First-principles data

Ba₁₆CuO₄₈Sr₇U₈ (P1̄, No. 2) was studied in HSE06, where its maximum atomic magnetic moment μ_max equals 0.75 μB and its saturation magnetization equals 0.01 T.
Cu9O10 (P-1) was studied in r2SCAN+U+rVV10, where its maximum atomic magnetic moment μ_max equals 0.63 μB, its saturation magnetization equals 0.00 T and its E(lowest non-FM order) − E(FM) equals -47 meV per magnetic atom.
Within r²SCAN, CuMoO₄ (Cmcm, No. 63) is found to have a maximum atomic magnetic moment μ_max of 0.70 μB, a saturation magnetization of 0.00 T and an E(lowest non-FM order) − E(FM) of -4 meV per magnetic atom.
Al₄F₁₅Pd (C2/c, No. 15) was studied in r²SCAN (remark: the magnetic order is undecided), where its maximum atomic magnetic moment μ_max equals 0.63 μB, its saturation magnetization equals 0.05 T and its E(lowest non-FM order) − E(FM) equals 0.0 meV per magnetic atom.